DFT results

Compound, Space group, System, Theory, Surface energy [J/m2]
cubic V6NiGe (vanadium nickel germanide), "Pm-3, no. 200", (211) facet, DFT (PBEsol), 2.64